| compound | space group | measured | theory | result |
|---|---|---|---|---|
| Hf2ScS6 | R-3m, no. 166 | - | DFT (r2SCAN) | mass per unit volume 4.73 g cm⁻³; signed distance to the hull of all other phases (positive above) 141 meV atom⁻¹; cohesive energy (E_coh) 5.51 eV atom⁻¹; density of states at the Fermi level 0.23 per eV per atom |
| PbPd2Y2Dy3 | I4cm, no. 108 | - | DFT (r2SCAN) | volume per atom 25.9 Å^3/atom |
| InP: the InP(110) surface with 2 O, 1 Si and 2 H added, structure c3f588 | - | - | PBEsol | energy change from the start -3.61 eV |
| Ba(OH)2·H2O | Pmc21, no. 26 | Ba(OH)2(H2O) (phase not stated): formation enthalpy -299 kcal/mol, or -1.621 eV/atom (298 K) | DFT (r2SCAN) | heat of formation -1.62 eV atom⁻¹ |